First-principles data

According to r²SCAN on HSE06 geometries, the W-S pair (W_{Hf}–S_{O}) in m-hafnium(IV) oxide (charge 0, spin 1, on the O site with 3 Hf at a mean 2.08 Å, about C1 symmetry, nucleus: S with 1 W at 2.28 Å and 2 Hf at 2.39 to 2.53 Å, part of the defect, 2.28 Å from the atom with the most spin) (remark: the isotropic part lacks core polarization) has an isotropic ³³S hyperfine constant of -3.63 MHz and an anisotropic ³³S hyperfine parameter b (A∥ = a + 2b) of -1.28 MHz.

According to r²SCAN on HSE06 geometries, the S-Cd pair (S_{N}–Cd_{Ga}) in GaN (gallium mononitride) (charge +1, spin 1/2, about C1 symmetry, nucleus: S with 3 Ga at 2.22 to 2.24 Å and 1 Cd at 2.40 Å, part of the defect, 3.48 Å from the atom with the most spin) (remark: the isotropic part lacks core polarization) has an isotropic ³³S hyperfine constant of -0.10 MHz and an anisotropic ³³S hyperfine parameter b (A∥ = a + 2b) of 2.01 MHz.